Within rVV10, Te incorporated on the Cl sublattice (Te_Cl) in PbCO2Cl [C2/m, monoclinic] (1 of 8 replaced) is found to have a total spin magnetic moment of the cell of 0.997 μB and a maximum local spin moment of 0.394 μB. Within PET-OMat-S (machine-learned potential), a neutral Ir vacancy in LiTaIrAl [F-43m] (32-atom cell, from the pure elements) is found to have an energy of formation of 5.93 eV. Within PBEsol, Pt incorporated on the Al sublattice (Pt_Al) in RuAl2 [I4/mmm, tetragonal] (1 of 18 replaced) (remark: doubtful) is found to have a substitution energy E_sub of 0.37 eV. The (010) surface of YScIn2N4 [P21/m] (6.6 Å film) was studied in HISS, where its electron affinity (EA) equals 3.24 eV. an Y2PdGa(110) slab [P4/mmm, tetragonal] (film thickness 9.9 Å) was studied in HISS, where its theoretical band gap Eg equals 0.00 eV. A neutral vacancy on the Pd sublattice (V_Pd) (14-fold site) in Ti3Pd4 [R-3, rhombohedral] (28-atom host supercell, Ti-rich regime) was studied in HSE06 (remark: doubtful: it includes the strain energy of another functional's geometry), where its energy of formation equals 0.74 eV. Within HSEsol, Cd substituting for Pd in PdAu7 [Fm-3m] (1 in 4) is found to have a D(E) averaged from about 0.4 eV below to about 0.4 eV above EF of 0.233 states/eV per atom. a Ba2NiO4(001) slab [I4/mmm, tetragonal] (film thickness 19.3 Å) was studied in MACE-MPA-0 (machine-learned potential), where its specific surface energy equals 0.45 J/m².